amorphous HfO₂ with 6.7 OH per 100 Å² of surface, reaction Hf(NMe2)4 → HfC8H24N4(H)* (in which the surface's O-H bond parts, with what it took from the surface in brackets; Hf(NMe2)4 = tetrakis(dimethylamido)hafnium) at a full inhibitor layer of (dimethylamino)dimethyl(3,3,3-trifluoropropyl)silane (bound by SiMe2(C2H4CF3)(NMe2) + H* → SiC5H10F3* + C2H7N; 1.7 per nm²), less one molecule per cell,, surface cell area 1.19 nm², p = 10 Pa | transition-state theory on rev-vdW-DF2//r²SCAN+rVV10 (remark: not checked against measurements; a product has no bond to the surface, and might desorb; one patch of a glass that a learned potential made; the product can fall back, so it assumes a further step that takes 1 s; with estimated vibrations) | log10 of the net rate per site in s⁻¹ at 150 °C, for this reaction in the absence of competing ones: -10.3 | log10 of the net rate per site in s⁻¹ at 250 °C, for this reaction in the absence of competing ones: -12.3 | log10 of the net rate per site in s⁻¹ at 350 °C, for this reaction in the absence of competing ones: -13.7
amorphous SiO₂ with 4.1 OH per 100 Å² of surface, reaction O-H* + Cu(dmap)2 → O-Cu(dmap)* + Hdmap (Cu(dmap)2 = bis(1-dimethylamino-2-propoxo)copper) at a full inhibitor layer of (dimethylamino)trimethylsilane (bound by SiMe3(NMe2) + H* → SiC3H9* + C2H7N; 2.8 per nm²), less one molecule per cell,, surface cell area 1.45 nm², p = 10 Pa | transition-state theory on optB88-vdW//r²SCAN+rVV10 (remark: not checked against measurements; an unconfirmed saddle; one patch of a glass that a learned potential made; the slab has a lower form; with estimated vibrations) | log10 of the net rate per site in s⁻¹ at 150 °C, for this reaction in the absence of competing ones: 0.3 | log10 of the net rate per site in s⁻¹ at 250 °C, for this reaction in the absence of competing ones: 0.6 | log10 of the net rate per site in s⁻¹ at 350 °C, for this reaction in the absence of competing ones: 0.0
bare Cu(111) surface, reaction AlEt3 → AlEt2* + Et* (AlEt3 = triethylaluminium) at a full inhibitor layer of butanethiol (bound by BuSH → C4H9S* + ½ H2; 6.1 per nm²), surface cell area 1.48 nm², p = 10 Pa | transition-state theory on optB88-vdW//r²SCAN+rVV10 (remark: not checked against measurements; a higher saddle may lie on the way; a surface atom is drawn up, over an unknown barrier; an inhibitor lifts off the surface, over an unknown barrier; from a constrained structure, not a true saddle; includes a rearrangement of the surface; the inhibitors move aside, over an unknown barrier; the product can fall back, so it assumes a further step that takes 1 s; the top may be a constrained point on the way into the layer; with estimated vibrations) | log10 of the net rate per site in s⁻¹ at 150 °C, for this reaction in the absence of competing ones: -26.5 | log10 of the net rate per site in s⁻¹ at 250 °C, for this reaction in the absence of competing ones: -23.9 | log10 of the net rate per site in s⁻¹ at 350 °C, for this reaction in the absence of competing ones: -22.2
TiN (100), bare, reaction C2H6ClSi* → CH3* + CH3ClSi* at a full inhibitor layer of dichlorodimethylsilane (bound by SiMe2Cl2 → SiC2H6Cl* + Cl*; 1.7 per nm²), cell footprint 1.78 nm² | transition-state theory on optB88-vdW//r²SCAN+rVV10 (remark: r2SCAN+rVV10 missed its lab check on layers' densities and losses; faster ways of decomposing weren't searched; the product can fall back, so it assumes a further step that takes 1 s; the products may lie far above their lowest places; with estimated vibrations) | log10 of the net rate per site in s⁻¹ at 150 °C, for this reaction in the absence of competing ones: -15.2 | log10 of the net rate per site in s⁻¹ at 250 °C, for this reaction in the absence of competing ones: -12.4 | log10 of the net rate per site in s⁻¹ at 350 °C, for this reaction in the absence of competing ones: -10.4 | log10 of the net rate per site in s⁻¹ at 450 °C, for this reaction in the absence of competing ones: -9.0
bare W(110) surface, reaction Hf(NEtMe)4 → C12H31HfN4* + H* (by C-H scission; Hf(NEtMe)4 = tetrakis(ethylmethylamido)hafnium) at a full inhibitor layer of aniline (bound by aniline → C6H6N* + ½ H2; 2.7 per nm²), less one molecule per cell,, surface cell area 1.48 nm², p = 10 Pa | transition-state theory on optB88-vdW//r²SCAN+rVV10 (remark: not checked against measurements; an unconfirmed saddle; assumes that the H is carried off; with estimated vibrations) | log10 of the net rate per site in s⁻¹ at 150 °C, for this reaction in the absence of competing ones: 3.1 | log10 of the net rate per site in s⁻¹ at 250 °C, for this reaction in the absence of competing ones: 1.2 | log10 of the net rate per site in s⁻¹ at 350 °C, for this reaction in the absence of competing ones: -0.1